Simulation summary

Within r²SCAN+rVV10, CuSr<sub>2</sub>LiAs<sub>2</sub> (space group P-6m2, No. 187) is found to have an E<sub>form</sub> of -1.07 eV/atom. BeCsSi<sub>3</sub>P<sub>5</sub> (space group C2/c, No. 15) was studied in r²SCAN+rVV10, where its E<sub>form</sub> equals -0.45 eV/atom. Within r²SCAN+rVV10, Mg6ZnAlSbTe7 (space group Pmn21) is found to have an E<sub>form</sub> of -0.85 eV/atom. Within r²SCAN+rVV10, Hf<sub>8</sub>Hg<sub>3</sub>B<sub>4</sub>Bi<sub>5</sub> (space group P-6m2, No. 187) is found to have an E<sub>form</sub> of -0.46 eV/atom.